Computed values

crystal & space group & case & method & remark & result \\
\hline
In2AlSb3 & Pmmn & neutral F interstitial, 24-atom cell, from the pure elements & TM & doubtful: it includes the strain energy of another functional's geometry & defect formation energy -3.31 eV \\
magnesium germanium diarsenide (MgGeAs$_{2}$) & I$\bar{4}$2d & W$_\text{Mg}$, 1 out of 10 & r2SCAN & - & lattice constant a 5.904 Å; lattice constant c 11.30 Å; mean distance from the doped site to its 4 nearest neighbours 2.425 Å; change in volume per atom -0.164 % \\